First-principles data

| Formula | System | Functional | Remark | per-bond log10 TST rate (rate in s⁻¹) in water alone at T = 80 °C | per-bond log10 TST rate (rate in s⁻¹) in water alone at T = 160 °C |
|---|---|---|---|---|---|
| aqueous cleavage of the Si-H bond of Si(SiH3)(CH3)(OH)-H (a cluster model of silicon with carbon) by water | associative route in pure H₂O, 3 explicit waters in addition to the reactants | LC-ωPBE-D3(BJ)/SMD//B3LYP-D4 | this method missed its lab check; the change with temperature is unreliable | -6.2 | -4.3 |